Ce3Zr5O16 (C222); DFT (r2SCAN); energy of a vacancy of O in a face: 1.85 eV
gadolinium molybdenum oxide GdMo₅O₈ (P2₁/c); r²SCAN+U; energy of a vacancy of O in a face: 3.59 eV